[ωB97M-V//r²SCAN+rVV10] a-SiO2 (4.1 OH/nm²), reaction O-[C3H9Si]* + Mn(iPr-amd)2 → O-Mn(iPr-amd)* + [C3H9Si]iPr-amd (Mn(iPr-amd)2 = bis(N,N'-diisopropylacetamidinato)manganese) at a full inhibitor layer of (dimethylamino)trimethylsilane (bound by SiMe3(NMe2) + H* → SiC3H9* + C2H7N; 2.8 per nm²), less one molecule per cell,, 1.45 nm² periodic slab model (remark: not checked against measurements; a higher saddle may lie on the way; an unconfirmed saddle; crowded by its periodic images; one patch of a glass that a learned potential made; the slab has a lower form): activation barrier from the adsorbed state = 2.74 eV
[transition-state theory on HSE06-D3(BJ)//r²SCAN+rVV10] a-HfO2 (6.7 OH/nm²), reaction [C4H9S]* + ZrCp(NMe2)3 → NMe2* + [C4H9S]Zr(C5H5)(NMe2)2 (ZrCp(NMe2)3 = (cyclopentadienyl)tris(dimethylamido)zirconium) at a full inhibitor layer of butanethiol (bound by BuSH + OH* → C4H9S* + H2O; 3.3 per nm²), less one molecule per cell,, 1.19 nm² surface unit cell, gas-phase pressure of 10 Pa (remark: not checked against measurements; in the adsorbed product the ligand only bridges to the surface; no saddle was found; one patch of a glass that a learned potential made; the products lie above the transition state; with estimated vibrations): common logarithm of the net per-site reaction rate in s⁻¹ at 150 °C, competition from other reactions ignored = -11.6, common logarithm of the net per-site reaction rate in s⁻¹ at 250 °C, competition from other reactions ignored = -9.8, common logarithm of the net per-site reaction rate in s⁻¹ at 350 °C, competition from other reactions ignored = -7.7
[transition-state theory on r²SCAN+rVV10] clean W(110) surface, HfCl4 adsorbed on a full inhibitor layer of pinacolborane (bound by HBpin → BC6H12O2* + ½ H2; 2.7 per nm²), less one molecule per cell,, 1.48 nm² periodic slab model (remark: not checked against measurements; the inhibitors move aside, over an unknown barrier; with estimated vibrations): Arrhenius parameter E_a of molecular desorption at 250 °C = 3.00 eV, log10 of the pre-exponential factor for molecular desorption in s⁻¹ at 250 °C = 18.3, log10 of the molecular desorption rate constant in s⁻¹ at 150 °C = -17.4, log10 of the molecular desorption rate constant in s⁻¹ at 250 °C = -10.6, log10 of the molecular desorption rate constant in s⁻¹ at 350 °C = -5.9
[rev-vdW-DF2//r²SCAN+rVV10] clean Ru(0001) surface, reaction [C2H5S]* + Ru(tmm)(CO)3 → [C2H5S]Ru(tmm)(CO)2* + CO (Ru(tmm)(CO)3 = tricarbonyl(trimethylenemethane)ruthenium) at a full inhibitor layer of diethyl sulfide (bound by Et2S → C2H5S* + C2H5*; 2.5 per nm²), 1.57 nm² periodic slab model (remark: not checked against measurements; an unconfirmed saddle): transition-state energy referenced to the reactants at infinite separation = 0.71 eV, activation barrier from the adsorbed state = 1.29 eV
[optB88-vdW//r²SCAN+rVV10] clean Cu(110) surface, reaction [C6H6N]* + MoO2Cl2 → Cl* + [C6H6N]MoO2Cl at a full inhibitor layer of aniline (bound by aniline → C6H6N* + ½ H2; 3.7 per nm²), 1.08 nm² periodic slab model (remark: not checked against measurements; from a constrained structure, not a true saddle; the top may be a constrained point on the way into the layer): transition-state energy referenced to the reactants at infinite separation = -0.15 eV
[transition-state theory on r²SCAN+rVV10] clean TiN(100) surface, reaction [C7H8N]* + MoCl5 → Cl* + [C7H8N]MoCl4 at a full inhibitor layer of p-toluidine (bound by toluidine → C7H8N* + ½ H2; 5.6 per nm²), 1.78 nm² surface unit cell, gas-phase pressure of 10 Pa (remark: not checked against measurements; from a constrained structure, not a true saddle; the adsorbed precursor is ionized, so this holds only at about one per cell; with estimated vibrations): log10(A / s⁻¹) for the reaction from the adsorbed state at 400 °C = 10.8, log10 of the first-order rate constant for reaction of the adsorbed species, in s⁻¹, at 400 °C = -49.3
[transition-state theory on optB88-vdW//r²SCAN+rVV10] clean Mo(110) surface, reaction Mo(CO)6 → Mo(CO)6* (between the inhibitors) at a full inhibitor layer of pyridine (bound by pyridine → C5H4N* + ½ H2; 4.6 per nm²), less one molecule per cell,, 1.54 nm² surface unit cell, gas-phase pressure of 10 Pa (remark: not checked against measurements; from a constrained structure, not a true saddle; the top may be a constrained point on the way into the layer; with estimated vibrations): log10 of the first-order rate constant for reaction of the adsorbed species, in s⁻¹, at 250 °C = 7.5
[r²SCAN+rVV10] a-Al2O3 (7.2 OH/nm²), (cyclopentadienyl)indium adsorbed on a full inhibitor layer of (dimethylamino)trimethylsilane (bound by SiMe3(NMe2) + H* → SiC3H9* + C2H7N; 2.7 per nm²), 1.11 nm² periodic slab model (remark: not checked against measurements; one patch of a glass that a learned potential made; the slab has a lower form): molecular E_ads, negative for exothermic adsorption = -0.59 eV